{"compound": "triclinic C12H12I3N2Sb", "space_group": "P-1", "method": "r2SCAN+rVV10", "elastic shear modulus [GPa]": 5.5, "Young's modulus (Y) [GPa]": 14.3, "Poisson's ratio (μ)": 0.30, "density [g cm⁻³]": 2.68, "inverse volume compressibility [GPa]": 8.4, "Ranganathan–Ostoja-Starzewski anisotropy index": 16}
{"compound": "cubic intermetallic FeIr", "space_group": "Pm-3m", "method": "DFT-r2SCAN", "elastic shear modulus [GPa]": 101, "Young's modulus (Y) [GPa]": 267, "Poisson's ratio (μ)": 0.33, "density [g cm⁻³]": 15.4, "inverse volume compressibility [GPa]": 256, "Ranganathan–Ostoja-Starzewski anisotropy index": 2.5}
{"compound": "orthorhombic intermetallic Tm2Co3Ga9", "space_group": "Cmcm", "method": "DFT-r2SCAN", "5d orbital population per Tm atom (occupied states)": 2.4, "occupied Tm 5d band centre relative to E_F [eV]": -2.89, "3d orbital population per Co atom (occupied states)": 8.0, "occupied Co 3d band centre relative to E_F [eV]": -1.48, "4s orbital population per Ga atom (occupied states)": 1.0, "occupied Ga 4s band centre relative to E_F [eV]": -6.72}
{"compound": "CsNpI6", "space_group": "R-3m", "method": "r2SCAN+U", "EFG tensor eigenvalue V_zz for Cs [×10²¹ V/m²]": 1.71, "EFG asymmetry parameter η at the Cs site": 0.37, "Cs quadrupolar coupling constant C_Q (absolute value) [MHz]": 0.141, "position of the highest-frequency peak in the cesium NQR spectrum [MHz]": 0.030, "EFG tensor eigenvalue V_zz for I [×10²¹ V/m²]": -20.1, "EFG asymmetry parameter η at the I site": 0.53}
{"compound": "rhombohedral Na3Pm3HfS8 (sodium promethium hafnium sulfide)", "space_group": "R-3m", "method": "r2SCAN+rVV10", "in-plane electron effective mass m*_ab [mₑ]": 0.45, "m_e* along c [mₑ]": 1.8}
{"compound": "hexagonal Sc3OsAl3Si2 (scandium osmium aluminum silicide)", "space_group": "P-62m", "system": "189Os Mössbauer spectrum", "method": "DFT-r2SCAN", "Os Mössbauer isomer shift with respect to the ¹⁸⁹Ir source [mm/s]": -0.50}
{"compound": "tetragonal SrMnCoAs2 (strontium manganese cobalt arsenide)", "space_group": "I-4m2", "method": "DFT-r2SCAN", "E_form [eV/atom]": -0.7}
{"compound": "orthorhombic BaGdAuS3 (barium gadolinium gold sulfide)", "space_group": "Cmcm", "system": "155Gd Mössbauer spectrum", "method": "DFT-r2SCAN", "Gd IS (vs. SmPd3 source) [mm/s]": 0.58, "nuclear quadrupole coupling constant of gadolinium [mm/s]": 2.68, "EFG tensor eigenvalue V_zz for Gd [×10²¹ V/m²]": 6.08, "EFG asymmetry parameter η at the Gd site": 0.13}
{"compound": "AgCrSnS3", "space_group": "Cmcm", "system": "119Sn Mössbauer spectrum", "method": "DFT-r2SCAN", "chemical isomer shift of tin relative to SnO2 or CaSnO3 [mm/s]": 2.51, "quadrupole splitting ΔE_Q of Sn [mm/s]": 1.42, "EFG tensor eigenvalue V_zz for Sn [×10²¹ V/m²]": -17.1, "EFG asymmetry parameter η at the Sn site": 0.00}
{"compound": "Pr2Rh3Si", "space_group": "R-3m", "method": "DFT-r2SCAN", "stiffness matrix element C11 [GPa]": 231, "stiffness matrix element C12 [GPa]": 76.2, "stiffness matrix element C13 [GPa]": 100, "stiffness matrix element C33 [GPa]": 269, "stiffness matrix element C44 [GPa]": 20.8, "stiffness matrix element C14 [GPa]": -2.7}
{"compound": "DyBCO (Ba2DyCu3O7)", "method": "DFT-r2SCAN", "nearest-neighbour Cu–O distance [Å]": 1.85, "nearest-neighbour Dy–O distance [Å]": 2.38, "nearest-neighbour Ba–O distance [Å]": 2.73}
{"compound": "hexagonal intermetallic CaAg2In", "space_group": "P63/mmc", "method": "DFT-r2SCAN", "nearest-neighbour Ag–In distance [Å]": 2.88, "nearest-neighbour Ca–Ag distance [Å]": 3.07}